DFT results

GGA-PBE predicts that cubic LiAg2Cd(1 1 0) (#225) (11.7 Å film) has a work function of 4.0 eV.
GGA-PBE predicts that orthorhombic WMo2Si6(0 0 1) (#21) (6.6 Å film) has a work function of 4.3 eV.
GGA-PBE gives O_i⁰ in rhombohedral PdAu (#166) (32-atom cell) a density of states within about 0.4 eV of the Fermi level of 0.659 states/eV per atom.
r²SCAN gives the (110) surface of zinc-blende AlP (F-43m) (9.7 Å film) an ionization energy of 6.0 eV.
GGA-PBE predicts that tetragonal NaYZnN2 (#107) (remark: doubtful) has a hole mass (harmonic mean over directions) of 0.851 m_e.
MS2 predicts that monoclinic ordered Zr3Co2Ge0.5Si2.5 (#8) has a density of states within about 0.4 eV of the Fermi level of 0.714 states/eV per atom.
GGA-PBE predicts that B_Si (site 1 of 2) in monoclinic hafnium orthosilicate (#4) (1 in 4) has a net spin moment of the cell of 1 μB and a largest spin moment on one atom of 0.445 μB.
HSE06@PBE predicts that a (11-20) thin film of potassium yttrium tetrafluoride (about 8 Å thick (on the ordered crystal's own axes)) has an ionization energy of 9.4 eV.
PBE+D3 gives the (11-20) surface of Na6SbBi (P-6m2) (13.6 Å film) an electron affinity of 3.0 eV.
HSE06 predicts that a sheet of InS (P63/mmc) (1 layer) has an electron affinity of 4.1 eV.
SCAN predicts that monoclinic ScAlIn2O6 (#8) has a calculated band gap of 2.8 eV.
PBE+U predicts that N substituting for S (next to 3 Cd and 1 Zn) in CdZnS2 (P3m1) (25% N) (remark: doubtful: the moment doesn't fit the electron count, so bands are partly filled on this k-mesh) has a net spin moment of the cell of 0.718 μB and a largest spin moment on one atom of 0.480 μB.
GGA-PBE predicts that tetragonal ordered AlP0.8As0.2(1 0 0) (#82) (4.4 Å film) has an ionization energy of 5.5 eV.
MS2 predicts that the (11-20) surface of In2AsSb (P3m1) (4.4 Å film) has an electron affinity of 3.6 eV.
PET-OMat-S (machine-learned potential) gives ZrTi3Ge4Si4 (C222) a bulk modulus of 119 GPa.
MACE-MPA-0+D3(BJ) (machine-learned potential) predicts that MgZnAl4O8 (F-43m) has a formation energy of -3.0 eV/atom.